First-principles data

Calculations on the (N_O–Y_Zr) defect complex in monoclinic O2Zr (charge +3, spin 1/2, on the O site with 3 Zr at a mean 2.09 Å, about C1 symmetry, nucleus: Zr with 7 O at 2.02 to 2.31 Å and 1 N at 2.62 Å, 2.62 Å from the atom with the most spin) with PBEsol on HSE06 geometries (remark: the isotropic part lacks core polarization) yield an anisotropic component (A∥ − A_iso)/2 of the ⁹¹Zr hyperfine tensor of -1.22 MHz.

With DD-PBE0 on HSE06 geometries, we obtain for the (La_Hf–La_Zr) defect complex in ordered Hf0.5Zr0.5O2 (Pc) (polar orthorhombic phase, Hf and Zr in alternate (001) planes, charge -1, spin 1/2, about C1 symmetry, nucleus: Zr with 7 O at 2.03 to 2.26 Å, 2.26 Å from the atom with the most spin) (remark: this charge is never the stable one; the defect's images may have set the spin's place; the isotropic part lacks core polarization) an anisotropic component (A∥ − A_iso)/2 of the ⁹¹Zr hyperfine tensor of -0.52 MHz.